DFT results

According to r²SCAN, hexagonal InY3N (P63/mmc, #194) has an elastic constant (C11) of 157 GPa, an elastic constant (C12) of 34.6 GPa, an elastic constant (C13) of 25.9 GPa, an elastic constant (C33) of 158 GPa and an elastic constant (C44) of 30.6 GPa. According to r²SCAN+U+rVV10, O1-NiO2 (P-3m1) has an elastic constant (C11) of 402 GPa, an elastic constant (C12) of 93.1 GPa, an elastic constant (C13) of 23.3 GPa, an elastic constant (C33) of 45.2 GPa, an elastic constant (C44) of 13.2 GPa and an elastic constant (C14) of -8.4 GPa. At the r²SCAN+rVV10 level, orthorhombic Cs2AsH (Cmcm, #63) shows an elastic constant (C44) of 2.4 GPa, an elastic constant (C55) of 5.2 GPa and an elastic constant (C66) of 2.4 GPa. According to r²SCAN+U, orthorhombic LaFeO3 (Pnma) has an elastic constant (C44) of 94.1 GPa, an elastic constant (C55) of 78.2 GPa and an elastic constant (C66) of 99.3 GPa. At the r²SCAN level, Ti2Ni-type PtHf2 shows an elastic constant (C11) of 265 GPa, an elastic constant (C12) of 109 GPa and an elastic constant (C44) of 69.7 GPa. According to r²SCAN, Ba3Mg2In9 (Immm) has an elastic constant (C11) of 75.2 GPa, an elastic constant (C12) of 35.7 GPa, an elastic constant (C13) of 20.4 GPa, an elastic constant (C22) of 49.4 GPa, an elastic constant (C23) of 24.5 GPa and an elastic constant (C33) of 63.5 GPa. According to r²SCAN+rVV10, orthorhombic SnLa6P4 (Cmcm, #63) has an elastic constant (C44) of 29.8 GPa, an elastic constant (C55) of 34.2 GPa and an elastic constant (C66) of 52.5 GPa. According to r²SCAN, HfTi2Ni3PdAs4 (Pm) has an elastic constant (C44) of 72.6 GPa, an elastic constant (C55) of 66.3 GPa, an elastic constant (C66) of 79.8 GPa, an elastic constant (C15) of -1.7 GPa, an elastic constant (C25) of 1.8 GPa and an elastic constant (C35) of -12.5 GPa.